DFT results

Crystal & System & Functional & Remark & Result \\
\hline
(101) surface of α-cristobalite SiO$_{2}$ with 4.9 Q³ silanols per nm² & reaction O-SiH2(NEt2)* + H2 → O-SiH3* + HNEt2 (co-reactant's ligand exchange; following O-H* + SiH2(NEt2)2 → O-SiH2(NEt2)* + HNEt2; the grafted Si is bonded to one O of the surface), 1.63 nm² cell & HSE06-D3(BJ)//r2SCAN+rVV10 with a ωB97M-V cluster correction & r2SCAN+rVV10 missed its lab check on barriers; a lower path may exist & activation barrier (from the adsorbed state) 1.99 eV; transition-state energy (relative to the separated reactants) 1.92 eV; reverse barrier (from the adsorbed products) 1.59 eV; overall barrier (largest rise from any state to a later one, desorption included) 1.99 eV \\
hydrogen-covered (111) surface of silicon & reaction GeH3SiH3(g) + H* → SiH3* + GeH4(g) (exchange with a surface group; the molecule's Si atom gives one of its own H atoms to the leaving group, and takes the surface's) at a surface Si atom, 1.15 nm² cell & r2SCAN+rVV10 & not checked against measurements & activation barrier (from the adsorbed state) 1.89 eV; transition-state energy (relative to the separated reactants) 1.69 eV; reverse barrier (from the adsorbed products) 2.00 eV; overall barrier (largest rise from any state to a later one, desorption included) 1.89 eV \\
Ge(111):Br (1 Br per top Ge) & etch step (*Ge)3GeBr + H(g) → (*Ge)2GeHBr + *Ge• (H• breaking the Ge-Ge back bond), 1.25 nm² cell & HSE06-D3(BJ)//r2SCAN+rVV10 & this method missed its lab check on barriers; a lower path may exist; for an etchant aimed at that atom, though a free one may go elsewhere; semilocal DFT tends to lower or remove radicals' barriers; the saddle may be that of another motion & activation barrier (from the adsorbed state) 0.28 eV; transition-state energy (relative to the separated reactants) 0.25 eV; overall barrier (largest rise from any state to a later one) 0.28 eV \\
fluorinated α-Al$_{2}$O$_{3}$(0001) with 10.2 F/nm² & ligand transfer F* + Zn(CH3)2 → CH3* + ZnF(CH3), which hands CH3 to a top Al atom (originally bonded to 2 O and 2 F), 1.37 nm² cell & HSE06-D3(BJ)//r2SCAN+rVV10 & r2SCAN+rVV10 missed its lab check on barriers; the starting site has a lower form & activation barrier (from the adsorbed state) 0.10 eV; transition-state energy (relative to the separated reactants) -0.57 eV; reverse barrier (from the adsorbed products) 0.04 eV \\
β-Si$_{3}$N$_{4}$(0001) with NH$_{2}$ and NH coverages of 6.0 and 6.0 nm⁻² & etch step (*N)2(*NH)Hf(NH2) + HF(g) + H2O(g) → (*N)2(*NH)HfF + H2O(g) + NH3(g) (HF replacing NH2, with H2O as the proton's relay; Hf in place of the reacting Si atom; the site also has a dative bond to *NH), 1.50 nm² cell & HSE06-D3(BJ)//r2SCAN+rVV10 with a ωB97M-V cluster correction & r2SCAN+rVV10 missed its lab check on barriers; a barrierless path may exist; a higher saddle may lie on the way; the saddle covers only a later part of the step; the saddle may be that of another motion & activation barrier (from the start of the path) 0.38 eV; transition-state energy (relative to the separated reactants) -2.03 eV; overall barrier (largest rise from any state to a later one, desorption included) 1.08 eV \\
Si0.5Ge0.5(100)-(2×1), with one Cl on each dimer atom & etch step (*Si)GeCl3 + Cl(g) → *Si• + GeCl4(g) (Cl• breaking the last Ge-Si back bond, from the Ge side; once the site has reacted with 2 Cl2), at a site where one Ge atom starts bonded to Cl at 2.17, Cl at 2.18, Cl at 2.19, Si at 2.53 Å, 1.22 nm² cell & rev-vdW-DF2//r2SCAN+rVV10 & r2SCAN+rVV10 missed its lab check on barriers; a lower path may exist; includes the strain of a crowded layer; one random arrangement of the alloy; semilocal DFT tends to lower or remove radicals' barriers & activation barrier (from the adsorbed state) 0.29 eV; reverse barrier (from the adsorbed products) 3.71 eV; overall barrier (largest rise from any state to a later one, desorption included) 0.32 eV \\